Formula & Symmetry & System & Theory & Density of states within about 0.4 eV of the Fermi level [states/eV per atom] \\
\hline
InIr$_4$Sr$_2$Ge$_3$ & P$\bar{4}$m2 & neutral Ge on the Ir site (site 1 of 3), 30-atom supercell & r2SCAN+SOC & 0.456 \\